Q: What does PET-MAD-S 1.6 (machine-learned potential) give for cubic CaF$_{2}$ (311) (4.9 Å thick film)?
A: The specific surface energy is 1.21 J m-2.
As measured, CaF2 (Fm-3m) has a surface energy of 0.45 J/m² (experimental).

Q: What does rSCAN give for neutral iridium on the tellurium site (Ir$_{\mathrm{Te}}$) in orthorhombic IrAsTe (space group Pmn2$_{1}$) (24-atom simulation cell, with respect to the elemental phases) (remark: doubtful: it includes the strain energy of another functional's geometry)?
A: The energy of formation is 2.91 eV.

Task: estimate the HISS result for tetragonal Ti-Pt-Zn compound Ti$_{5}$PtZn$_{2}$ (space group I4/mmm).
Answer: computed E$_{g}$ 0.00 eV

Task: estimate the HSEsol result for the (001) surface of CsYbI3 (space group Pnma) (12.5 Å film) (remark: 4f levels left out).
Answer: computed E$_{g}$ 4.61 eV

Task: estimate the r²SCAN result for tetragonal Ca-Ga compound Ca$_{5}$Ga (110) (space group P4/mmm) (5.3 Å thick film).
Answer: electronic DOS in a window of about ±0.2 eV centered on the Fermi energy 0.905 states/eV per atom

Q: What does PBEsol give for a neutral Pd-on-Ni antisite (next to 4 Ni and 8 Pd) in Co2Pd5Ni5 (space group C2/m) (36-atom cell)?
A: The electronic DOS in a window of about ±0.4 eV centered on the Fermi energy is 1.260 states/eV per atom, the spin polarization near the Fermi level is -57.12 %, the M$_{tot}$ per cell is 26.29 Bohr magnetons and the highest spin moment of any atom is 1.934 Bohr magnetons.

Q: What does PBEsol give for the (110) surface of VPt4Pd2 (space group C2/m) (7.0 Å film)?
A: The electronic DOS in a window of about ±0.2 eV centered on the Fermi energy is 0.708 states/eV per atom.

Task: estimate the r²SCAN result for the neutral copper vacancy (V$_{\mathrm{Cu}}$) (next to 8 Cu, 2 Pd and 2 Pt) in tetragonal Pt-Pd-Cu compound PtPdCu$_{6}$ (space group P4/mmm) (simulation box of 32 atoms).
Answer: electronic DOS in a window of about ±0.4 eV centered on the Fermi energy 0.396 states/eV per atom

Task: estimate the HSE06 result for the (001) surface of SrNiO3 (space group Pnma) (10.7 Å film) (remark: doubtful).
Answer: computed E$_{g}$ 0.73 eV

Task: estimate the r²SCAN result for the (10-10) surface of Y3ZnGa3Ge2 (space group P-62m) (12.2 Å film).
Answer: mean nearest-neighbour distance 2.709 Å, film thickness measured between the outermost atomic centers 10.78 Å and smallest interatomic separation 2.567 Å

Q: What does AM05 give for niobium replacing silicon (Nb$_{\mathrm{Si}}$) in β-Si$_{3}$N$_{4}$ (16.7% Nb-doped) (remark: doubtful: differences from other cells or methods may come from unequal k-meshes, smearings or other settings)?
A: The highest spin moment of any atom is 0.185 Bohr magnetons.

Task: estimate the r2SCAN+SOC result for hexagonal La-Rh-Zn compound La$_{2}$Rh$_{3}$Zn (space group P6$_{3}$/mmc).
Answer: electronic DOS in a window of about ±0.4 eV centered on the Fermi energy 0.568 states/eV per atom

Task: estimate the r²SCAN result for Cl substituting for O in UOTe (space group P4/nmm) (1 in 8) (remark: doubtful: the cells may be in different spin or electronic states, so their differences needn't come from the stated change).
Answer: electronic DOS in a window of about ±0.4 eV centered on the Fermi energy 0.535 states/eV per atom and spin polarization near the Fermi level 94.15 %

Q: What does PBEsol give for tantalum replacing zirconium (Ta$_{\mathrm{Zr}}$) in hexagonal HfZrSbAs (space group P6$_{3}$mc) (1/8 substitution)?
A: The electronic DOS in a window of about ±0.4 eV centered on the Fermi energy is 0.287 states/eV per atom.

Q: What does r²SCAN give for antimony replacing tellurium (Sb$_{\mathrm{Te}}$) in rhombohedral Li$_{2}$PdTeO$_{6}$ (space group R3) (1/4 substitution)?
A: The substitution energy is 0.41 eV.

Q: What does HSE06 give for a neutral Ti vacancy (site 1 of 2) in HfZr2Ti2N5 (space group I4mm) (50-atom cell, from the pure elements) (remark: doubtful: it includes the strain energy of another functional's geometry)?
A: The energy of formation is 1.80 eV.

Task: estimate the PBEsol result for orthorhombic Cs$_{2}$Te$_{3}$ (cesium telluride) (space group Immm).
Answer: volume 41.8 Å³/atom

Q: What does r2SCAN+D3(BJ) give for Te substituting for I in a sheet of LaPtI (1 in 8)?
A: The M$_{tot}$ per cell is 0.991 Bohr magnetons and the highest spin moment of any atom is 0.087 Bohr magnetons.

Q: What does PBEsol give for tetragonal Ti-Ta compound Ti$_{2}$Ta$_{5}$ (100) (space group I4/mmm) (4.9 Å thick film)?
A: The specific surface energy is 2.41 J m-2.

Task: estimate the r2SCAN+rVV10 result for sodium replacing mercury (Na$_{\mathrm{Hg}}$) in α-HgS (1/12 substitution).
Answer: cell length a 4.083 Å, lattice constant c 9.629 Å, mean dopant-site bond length (CN = 2) 2.702 Å and change in cell volume per atom -2.881 %

Q: What does vdW-DF give for PtPdIn (space group C2/m)?
A: The electronic DOS in a window of about ±0.4 eV centered on the Fermi energy is 0.355 states/eV per atom.

Q: What does r2SCAN+rVV10 give for monoclinic C$_{2}$NH$_{8}$Br (space group P2$_{1}$/m)?
A: The computed widest band gap in the vicinity of the Fermi level is 5.478 eV and the computed HOMO-LUMO energy gap ΔE$_{HL}$ is 5.478 eV.

Q: What does WC give for cubic PbSO (space group P2$_{1}$3) (remark: doubtful: it includes the strain energy of another functional's geometry)?
A: The ΔH$_{f}$ is -0.33 eV/atom.

Task: estimate the PBEsol+D3(BJ) result for K2NiF4-type Ca$_{2}$SiO$_{4}$ (100) (space group I4/mmm) (3.6 Å thick film) (remark: doubtful: it includes the strain energy of another functional's geometry).
Answer: specific surface energy 1.44 J m-2